Simulation summary

Within HSE06 on r2SCAN geometries, an In atom (bonded to 4 O; 2.66 Å from the defect) at interstitial H (charge +1; as a hydroxyl; nearest metals Zn at 2.4 Å, Zn at 2.5 Å, In at 2.7 Å, Ga at 2.7 Å and Zn at 2.8 Å) in a-InGaZnO4 obtained at a quenching rate of 3 K ps⁻¹ (remark: such values missed their lab check, which had only other elements; a learned potential made the glass; includes a lasting rearrangement of the glass) is found to have a quadrupole coupling C_Q of ¹¹⁵In of -314 MHz.